## SrPt2Si (P6_222)
PET-OMAD-S (machine-learned potential) results
lowest optical phonon at the zone centre (negative if imaginary): 37.85 cm⁻¹

## LaH2Cl (R-3m)
PET-OMat-S+D3(BJ) (machine-learned potential) results
lowest optical phonon at the zone centre (negative if imaginary): 50.26 cm⁻¹